NaAuSe (Pmma) | DFT (r2SCAN) | E_form -0.71 eV/atom
Li2TlSb (Fm-3m) | hybrid DFT (HSE06) | E_form -0.47 eV/atom
RbIrGe (P4/nmm) | vdW-DF3-opt2 | E_form -0.26 eV/atom
GaZrS3 (P-3m1) | r2SCAN+rVV10 | E_form -1.38 eV/atom
PbPa2ZrO8 (I-4) | DFT (r2SCAN) | E_form -3.35 eV/atom
AgAuBr2 (C2/m) | vdW-DF-cx | E_form -0.14 eV/atom
LiYCu2Al2 (Cmmm) | DFT (r2SCAN) | E_form -0.35 eV/atom
Y3Rh2B14 (P2/m) | DFT (r2SCAN) | E_form -0.55 eV/atom
LiVMo3O12 (R3) | r2SCAN+rVV10 | E_form -2.19 eV/atom
Sr6ZnH12Br2 (P-3) | DFT (r2SCAN) | E_form -0.82 eV/atom
NbRhGe (F-43m) | DFT (r2SCAN) | E_form -0.67 eV/atom
Li2MgPb3 (P-3m1) | DFT (r2SCAN) | E_form -0.25 eV/atom
YP2O6F (I212121) | DFT (r2SCAN) | E_form -2.91 eV/atom
SrMgSnS4 (I-4) | DFT (r2SCAN) | E_form -1.37 eV/atom
Ac2PI (R-3m) | DFT (r2SCAN) | E_form -1.56 eV/atom
Zr6NiAl2 (P-62m) | DFT (r2SCAN) | E_form -0.37 eV/atom
MgCu2-type YNi2 | DFT (r2SCAN) | E_form -0.37 eV/atom
LaCd2SbO6 (R3) | hybrid DFT (HSE06) | E_form -1.85 eV/atom
Sc2Rh6C (Fm-3m) | r2SCAN+rVV10 | E_form -0.69 eV/atom
AcTeI (P4/nmm) | r2SCAN+rVV10 | E_form -1.78 eV/atom
PdGaSb (F-43m) | DFT (r2SCAN) | E_form -0.34 eV/atom
ReGa3 (Cmmm) | DFT (r2SCAN) | E_form -0.10 eV/atom
RaSrHfSnO6 (Pmmm) | hybrid DFT (HSE06) | E_form -2.80 eV/atom
LuBeAlC2 (P3m1) | r2SCAN+rVV10 | E_form -0.52 eV/atom